First-principles data

r²SCAN predicts that C hopping between interstitial positions in c-Si (path: the lowest for long-range travel, charge 0) (remark: this method missed its lab check) has a migration volume (positive if pressure raises the barrier) of -4.9 Å³, a slope of the migration barrier with tensile biaxial strain in the (001) plane (minimum over orientations) of -91 meV/%, a slope of the migration barrier with tensile biaxial strain in the (001) plane (maximum over orientations) of 102 meV/%, a slope of the migration barrier with tensile strain under uniaxial stress along [110] (minimum over orientations) of -53 meV/% and a slope of the migration barrier with tensile strain under uniaxial stress along [110] (maximum over orientations) of 92 meV/%.